When Ca2Co3Ag (R-3m) is calculated with HSE06, the enthalpy of formation is -0.07 eV per atom.
We ran r2SCAN on Ba$_2$BrO$_3$Tl (P4/nmm, no. 129) and found that its enthalpy of formation is -2.15 eV per atom.
We ran GAM on CdPb$_3$S$_4$ (Pmmm, no. 47) and found that its enthalpy of formation is -0.40 eV per atom.
We ran r2SCAN+SOC on AlB2-type BaGa$_2$ and found that its enthalpy of formation is -0.58 eV per atom.
When PtTa (R$\bar{3}$m, no. 166) is calculated with r2SCAN, the enthalpy of formation is -0.36 eV per atom.
We ran HSE06 on Cu$_6$PdRh (P4/mmm, no. 123) (remark: doubtful: it includes the strain energy of another functional's geometry) and found that its enthalpy of formation is -0.05 eV per atom.
When ZrPd2In (Fm-3m) is calculated with r2SCAN, the enthalpy of formation is -0.76 eV per atom.
When Hg$_3$S$_3$TeZn (Pmn2$_1$, no. 31) is calculated with r2SCAN-L (remark: doubtful: it includes the strain energy of another functional's geometry), the enthalpy of formation is -0.30 eV per atom.